First-principles data

| Formula | Space group | System | Method | Remark | Result |
|---|---|---|---|---|---|
| InN | P63mc, No. 186 | Zn substituting for In at the I2 intrinsic stacking fault on (0001), in the q = -1 charge state | HSE06 on r2SCAN geometries | not checked against measurements | dopant segregation energy at the site closest to the fault plane, taken from the side of the polar fault with the lower dopant energy, negative values meaning segregation is favored 0.090 eV; dopant segregation energy at the most favorable site near the fault, taken from the side of the polar fault with the lower dopant energy, negative values meaning segregation is favored -0.003 eV |
| Al(N)3 dangling-bond defect near the interfaces of Si3N4 with the polar faces of Al0.25Ga0.75N | - | 0.7 Å into Al0.25Ga0.75N from its metal-face (0001) plane, which forms interface 1 with Si3N4 | hybrid DFT (HSE06) | one site in one model; this method failed its lab check on Si and SiC | energy of the +1/0 transition level relative to the valence-band edge of Al0.25Ga0.75N 3.20 eV; E_c − E(+1/0), Al0.25Ga0.75N 0.52 eV; (+1/0) charge transition level above the a-Si3N4 VBM 2.46 eV; thermodynamic transition level (+1/0), energy below the conduction band minimum of amorphous Si3N4 1.99 eV |
| alpha′-Ag3In | Pm-3m, No. 221 | relaxed using the r2SCAN functional | HSE06 + Boltzmann transport with a constant relaxation time | the same calculation in r2SCAN missed its lab check on Hall coefficients for a constant mean free path | ordinary Hall coefficient R_0 in the weak-field limit at 295 K (negative for electron-like carriers) -0.208 ×10⁻¹⁰ m³/C |
| bixbyite In2O3 | - | substitutional S on the O site (S_O), neutral charge state | r2SCAN + T-matrix and Boltzmann transport | this method missed its lab check | n_defect for a 10% reduction in κ_L at room temperature 9.9e+19 cm^-3 |
| SnH(NH2) + H⁺ + 2e⁻ channel in the electron ionization of gas-phase SnH2(NH2) | - | - | r2SCAN-D4//ωB97X-D3(BJ) | not checked against measurements | 0 K thermochemical threshold energy 15.20 eV |
| gaseous Zr(OiPr)⁻ | - | triplet, anion of: isopropoxozirconium | ωB97M-V//ωB97X-D3(BJ) | the singlet is spin-contaminated, so the true gap is probably about twice this | triplet-to-singlet electronic energy change 0.31 eV |
| CH3CH(CH3)NCH2 on Al/Ni-terminated NiAl(110) | - | - | optB88-vdW//rev-vdW-DF2 | the same calculation in rev-vdW-DF2 missed its lab check | energy of adsorption (negative = exothermic) -1.29 eV; E_form (ref. CH4(g), NH3(g), H2(g)) 2.82 eV |
| single Mo adatom on Co(0001) with 0.25 ML W substituted into the top layer | - | - | RPBE | the added element's arrangement is assumed | shortest distance to an Co atom at the transition state of the lowest-barrier hop 2.19 Å; z_TS − z_top(clean) for the lowest-barrier hop 1.78 Å; Bader charge at the saddle point of the lowest-barrier hop 0.24 e; absolute Hirshfeld spin moment of the adatom at the saddle point of the easiest hop 0.08 Bohr magnetons |
| amorphous In-Ga mixed oxide with a molar In-to-Ga ratio of 1:1 | - | O atom (bonded to 1 In and 2 Ga; 3.42 Å from the defect) at an O vacancy (charge 0; the missing O was bonded to 2 In and 1 Ga; nearest metals In at 1.8 Å, In at 2.3 Å, Ga at 3.0 Å, Ga at 3.1 Å and Ga at 3.3 Å) | DFT (r2SCAN) | such values missed their lab check; a learned potential made the glass | C_Q(¹⁷O) 4.50 MHz; EFG asymmetry parameter η 0.60 |
| amorphous InGaZnO4 (cooled at 3 K/ps) | - | 96 O atoms, defect-free, quenched sample 1 | DFT (r2SCAN) | not checked against measurements; a learned potential made the glass | avg. O 1s ΔBE vs. overall mean (initial state, 6 sites bonded to 1 In + 2 Ga + 1 Zn) 0.09 eV; avg. O 1s ΔBE vs. overall mean (initial state, 10 sites bonded to 1 In + 1 Ga + 1 Zn) -0.11 eV; avg. O 1s ΔBE vs. overall mean (initial state, 13 sites bonded to 1 In + 1 Ga + 2 Zn) 0.26 eV; initial-state ΔBE(O 1s), avg. of the 4 atoms bonded to 1 In + 3 Zn vs. avg. of all O -0.13 eV |
| Ru(0001), with a quarter layer of O in hcp hollows (2×2) | - | surface Ru atom (bonded to 2 H, O and 9 Ru; 1.1 Å below the adsorbate-free surface's top heavy atom) beside reacted SiH3(NMe2) (split into C2H7NSi (on Ru) and 2 × H (on Ru)), coverage 0.99 per nm² | r2SCAN on r2SCAN+rVV10 geometries | other products may be lower | Ru Bader charge (ground state) 0.33 e; atoms-in-molecules (AIM) charge on Ru with the core vacancy present and its charge counted 0.00 e |
| antipolar orthorhombic (Pbca) Hf0.5Zr0.5O2 doped with 6.25 cat.% La, charge-compensated by oxygen vacancies on 1.56% of the O sites | - | in-plane lattice fixed to the polar phase's (001) plane at -2% biaxial strain, most stable orientation of this phase, one Hf15Zr15La2O63 special quasirandom structure | r2SCAN+rVV10 | - | effective coordination number around O 3.3; mean bond distance of O to its bonded neighbours 2.143 Å |
| wurtzite GaN | P63mc | vacancy of N next to interstitial H, charge 0, atom: N with 4 Ga at 1.92 to 1.96 Å, 3.3 Å from the defect | DFT (r2SCAN) | the vacancy's electrons may be shared out unevenly | net Bader charge on N in the ground state -1.61 e; Bader charge difference Δq of N (defective minus pristine crystal) 0.00 e |
| amorphous In-Ga-Zn oxide (In:Ga:Zn = 2:1:2) | - | Ga atom (neighbours O at 1.84, 1.85 and 1.89 Å; nearest metal Zn at 3.09 Å; 1.8 Å from the defect) with the most spin in its sphere at an O vacancy (charge +1; the missing O was bonded to 2 In, 1 Ga and 1 Zn; nearest metals Ga at 1.8 Å, Zn at 1.9 Å, In at 2.7 Å, In at 2.7 Å and Zn at 3.3 Å) | LAK on r2SCAN geometries | a learned potential made the glass; this form is never the stable one in HSE06 | site-projected s spin magnetisation (PAW sphere) 0.048 electrons; p spin population ρ_p inside the atom's PAW sphere 0.062 electrons; net spin of d character in the atom's projector augmented-wave sphere 0.011 electrons |
| the gas-phase ion-pair formation e⁻ + GaF3(thf) → GaF3⁻ + THF⁺ + e⁻ | - | thf: tetrahydrofuran | r2SCAN-D4//ωB97X-D3(BJ) | not checked against measurements | 0 K thermochemical threshold energy 8.43 eV |
| a-In–Ga–Zn–O with cation ratio In:Ga:Zn = 1:3:6 | - | Zn atom (with a share of the trapped electrons; neighbours O at 1.90, 1.95 and 2.03 Å; nearest metal Zn at 2.58 Å; 2.61 Å from the defect) at an O vacancy holding one H (charge -1; as H on metal; the missing O was bonded to 2 Ga and 2 Zn; nearest metals Ga at 1.8 Å, Ga at 2.2 Å, Zn at 2.4 Å, Zn at 2.6 Å and Zn at 2.9 Å) | HSE06 ΔSCF on r2SCAN geometries | not checked against measurements; a learned potential made the glass; metals trap two of the electrons, and in HSE06 such forms are almost never as stable as charge +1; without the cell's charged background, about 0.2 eV higher per unit of positive charge | Zn 2p chemical shift in binding energy, referenced to the average of all Zn sites in the defect-free film -0.17 eV |
| a-In–Ga–Zn–O with cation ratio In:Ga:Zn = 4:1:1 | - | O atom (bonded to 2 In and 2 Zn; 2.63 Å from the defect) at an O vacancy holding two H (charge +2; as one H on metal and a hydroxyl; the missing O was bonded to 2 In, 1 Ga and 1 Zn; nearest metals In at 1.6 Å, Ga at 2.4 Å, In at 2.5 Å, Zn at 2.8 Å and In at 3.7 Å) | DFT (r2SCAN) | not checked against measurements; a learned potential made the glass; without the cell's charged background, about 0.2 eV higher per unit of positive charge; with the core hole its sign may differ | O 1s binding energy shift without final-state effects, relative to the O average in the defect-free film 0.31 eV; O 1s binding energy shift without final-state effects, relative to the same atom in the absence of the defect 0.40 eV |
| AlN(0001), with NH2 on three in four of the top Al atoms and NH3 on the rest | - | bis(ethylcyclopentadienyl)ruthenium adsorbed, 1.00 nm² cell, gas at 10 Pa | transition-state theory on optB88-vdW//r2SCAN+rVV10 | not checked against measurements; crowded by its periodic images; the polar slab has an unscreened field | log10 of the equilibrium site occupancy (fraction of sites) by the intact molecule at 250 °C, neglecting reactions -4.5 |
| incoming I atom adsorbed on Rh(111) with 6.0 I per nm² already on the surface | - | slab area 1.01 × 10⁻¹⁴ cm² per cell | r2SCAN+rVV10//rev-vdW-DF2 | the same calculation in rev-vdW-DF2 missed its lab check on clean surfaces; the slab's lower magnetic state isn't used | energy of adsorption (negative = exothermic) -2.40 eV; ΔΔE_ads vs. clean surface (positive = weaker binding) 1.22 eV |
| initially bare α-MoO3(010), after replacing 7.0 O per nm² by 2 F each | - | reaction O(surface) + 2 HF(g) → 2 F(surface) + H2O(g), 1.29 nm² cell | r2SCAN+rVV10 | not checked against measurements; a rebuilt layer, which a real surface needn't reach; the slab may be too thin | mean reaction energy between zero coverage and this coverage -0.47 eV; avg. reaction energy, initial coverage 5.4 nm⁻², final coverage as stated -0.46 eV |
| OH/4H-SiC(0001) (1 OH on every top-layer Si) | - | C atom (in C3H9Si; bonded to 3 H and Si; one of 3 alike) of the adsorbed product of the step O-H* + SiMe3(NMe2) → O-SiMe3* + HNMe2, surface coverage 1.02 nm⁻² | r2SCAN+rVV10 | an idealized termination; the product may have lower forms | d(C–H) 1.09 Å; d(C–Si) 1.87 Å; vertical position with respect to the top non-H surface atom prior to adsorption 2.5 Å |
| YAl3N4 | Cm, No. 8 | substitutional Mg on the Y site (Mg_Y), atomically ordered alloy | hybrid DFT (HSE06) | - | d_min(Mg–N), q = +1 1.96 Å; off-center displacement of Mg (charge state +1) 0.44 Å; d_min(Mg–N), q = 0 2.02 Å; off-center displacement of Mg (charge state 0) 0.18 Å; d_min(Mg–N), q = -1 2.00 Å; off-center displacement of Mg (charge state -1) 0.03 Å |
| rhombohedral Sb2Te3 | R-3m, No. 166 | Mo interstitial (Mo_i) | r2SCAN+rVV10 with HSE06 band edges | a lower state may be missing; a further charge may be stable; a charge may not be stable; this method missed its lab check | highest stable charge state 2 e; lowest value of q among the stable charge states 0.00 e |
| gaseous VOCl2⁺ | - | singlet, cation of: dichlorooxovanadium | ωB97X-D3(BJ) | - | Hirshfeld charge on V 0.86 e; Hirshfeld charge on O -0.10 e; Hirshfeld atomic charge of each Cl 0.12 e |
| gas-phase dissociative electron attachment e⁻ + InBr3(OMe2) → InBr3⁻ + Me2O | - | - | ωB97M-V//ωB97X-D3(BJ) | not checked against measurements | 0 K thermochemical threshold energy -1.46 eV |
| the aqueous conversion of [B(HO2)(OH)3]⁻ (tetrahedral, singlet, ligand bound by 1 O, protonated at O) to [BO(HO2)(OH)]⁻ (trigonal planar, singlet, ligand bound by 1 O, protonated at O) | - | balanced by liquid water; ligand, in any protonation state: peroxide | r2SCAN-D4/SMD//B3LYP-D4 with no outer waters | not checked against measurements | ΔG° at 25 °C 18.1 kJ/mol |
| clean anatase TiO2 (101) slab | - | reaction Ti(HCOO)* + HCOOH(g) → Ti(HCOO)2* + H* (on O) at a top Ti atom (originally bonded to 5 O), periodic surface cell, 1.55 nm² in area | RPBE//r2SCAN+rVV10 | not checked against measurements; a state may be metastable | energy of reaction for ligand uptake 0.09 eV |
| clean RuAl(110) surface after uptake of 1.0 F atoms/nm² | - | reaction 1/2 F2(g) → F(surface), periodic surface cell, 1.00 nm² in area | rev-vdW-DF2//r2SCAN+rVV10 | r2SCAN+rVV10 missed its lab check; r2SCAN+rVV10's magnetism here may be an artefact | mean reaction energy between zero coverage and this coverage -3.51 eV |
| ferroelectric ZrO2 (space group Pca2_1) with yttrium on 12.5% of the cation sites filling contiguous a-normal cation layers in succession and compensated by vacancies on 3.12% of the oxygen sites | - | Zr28Y4O62 cell at zero stress, coherent polarization reversal via the tetragonal structure | HSE06 on r2SCAN+rVV10 geometries | not checked against measurements; the polar phase is strongly distorted; includes an atom's hop to another site | transition-state energy for polarization switching, relative to the initial polar state 14.4 meV per formula unit |
| [Co(HPO4)(H2O)5] in aqueous solution | - | octahedral, quartet, ligand bound by 1 phosphoryl O, protonated at phosphoryl O; ligand, in any protonation state: phosphate | ωB97M-V/SMD//B3LYP-D4 with no outer waters | a structure keeps a stray imaginary mode | intrinsic atomic orbital (IAO) charge of the Co atom 1.42 e; intrinsic atomic orbital (IAO) charge of the HPO4 ligand -1.65 e; average net charge per water ligand from IAO population analysis 0.05 e; intrinsic atomic orbital (IAO) charge of the most positive hydrogen 0.434 e; Co atomic spin density 2.79 |
| the gas-phase dissociative ionization e⁻ + Ni(OH)(acac) → Ni(acac)⁺ + OH + 2 e⁻ | - | acac: acetylacetonato | ωB97M-V//ωB97X-D3(BJ) | not checked against measurements | 0 K thermochemical threshold energy 10.78 eV |
| Br adsorbed on clean Cu(100), coverage 1.0 nm⁻² | - | reaction Br(g) → Br(surface), periodic surface cell, 1.01 nm² in area | RPBE//r2SCAN+rVV10 | r2SCAN+rVV10 missed its lab check | mean reaction energy between zero coverage and this coverage -2.63 eV |